compound & case & theory & remark & result \\
\hline
OH-functionalized amorphous SiO$_2$ at 4.1 OH/nm² & etch step (*O)3SiF + SF4(g) → (*O)2SiF2 + *OSF3 (SF4 breaking the Si-O back bond), reacting Si: initial d(Si-F) = 1.58 Å, d(Si-O) = 1.60, 1.61, 1.63 Å, 1.60 Å bond broken, 1.45 nm² supercell & transition-state theory on r2SCAN+rVV10 & this method missed its lab check on barriers; one patch of a glass that a learned potential made; one site of one small amorphous model; the reference surface relaxed to a lower form; the surface is metastable, as it has a lower form & log10 of the reaction rate per free site in s⁻¹ from the gas phase at 1 Torr and 25 °C -6.5; log10 of the reaction rate per free site in s⁻¹ from the gas phase at 1 Torr and 250 °C -3.5; log10 of the reaction rate per free site in s⁻¹ from the gas phase at 1 Torr and 600 °C -1.7; log10 of the rate constant in s⁻¹ for reaction from the adsorbed state at 25 °C -3.7; log10 of the rate constant in s⁻¹ for reaction from the adsorbed state at 250 °C 2.8; log10 of the rate constant in s⁻¹ for reaction from the adsorbed state at 600 °C 6.3 \\
H-terminated Si$_{0.5}$Ge$_{0.5}$(100)-(2×1) surface with one H per dimer atom & etch step (*Ge)2(*SiH)GeH + HCl(g) → (*Ge)2GeHCl + *SiH2 (HCl breaking the Ge-Si dimer bond), cell area 1.22 nm² & transition-state theory on RPBE//r2SCAN+rVV10 & r2SCAN+rVV10 missed its lab check on barriers; one random arrangement of the alloy & log10 of the reaction rate per free site (s⁻¹) from the gas at 1 Torr and 25 °C -22.2; log10 of the reaction rate per free site (s⁻¹) from the gas at 1 Torr and 250 °C -11.3; log10 of the reaction rate per free site (s⁻¹) from the gas at 1 Torr and 600 °C -5.4 \\
hydrogen-passivated Si(100)-2×1 surface with one H bonded to each dimer Si atom & reaction Si-H* + SiH3(NSi2H6) → Si-SiH3* + disilazane (ligand exchange on a hydrogen-ended surface), simulation cell of area 1.18 nm² & transition-state theory on HSE06-D3(BJ)//r2SCAN+rVV10 with a CCSD(T) cluster correction & not checked against measurements & log10 of the reaction rate per free site (s⁻¹) from the gas phase at 1 Torr and 100 °C -18.1; log10 of the reaction rate per free site (s⁻¹) from the gas phase at 1 Torr and 200 °C -14.2; log10 of the reaction rate per free site (s⁻¹) from the gas phase at 1 Torr and 300 °C -11.7; log10 of the reaction rate per free site (s⁻¹) from the gas phase at 1 Torr and 400 °C -9.9; log10 of the rate constant (s⁻¹) for reaction from the adsorbed state at 100 °C -13.1; log10 of the rate constant (s⁻¹) for reaction from the adsorbed state at 200 °C -7.8 \\
H-covered Ge(110) & reaction SiHCl3(g) + H* → SiHCl2* + HCl(g) (exchange with a surface group; the two bonds swap partners) at a surface Ge atom, surface supercell of 1.36 nm² & transition-state theory on r2SCAN+rVV10 & not checked against measurements & log10 of the reaction rate per free site in s⁻¹ from the gas at 1 Torr and 300 °C -15.2; log10 of the reaction rate per free site in s⁻¹ from the gas at 1 Torr and 400 °C -12.6; log10 of the reaction rate per free site in s⁻¹ from the gas at 1 Torr and 500 °C -10.7; log10 of the rate constant in s⁻¹ from the adsorbed state at 300 °C -6.1; log10 of the rate constant in s⁻¹ from the adsorbed state at 400 °C -3.3; log10 of the rate constant in s⁻¹ from the adsorbed state at 500 °C -1.2 \\